First-principles data

TiVO4 (Pmm2)
functional: r2SCAN+rVV10
enthalpy of formation: -2.9 eV per atom

Ag2O3 (disilver trioxide) (Fdd2, No. 43), (1 0 0)-oriented surface, on: anion
functional: r2SCAN meta-GGA
energy of adsorption Ead of H bound to an anion: -2.14 eV

Ba24AgN8F23 (Cm)
functional: r2SCANh
computed energy gap: 1.9 eV

Li2Ni5O6 (P-3m1, No. 164)
functional: r2SCANh
computed Eg (direct): 4.15 eV
density: 5.89 g/cc
energy above the convex hull of competing phases: 27 meV/atom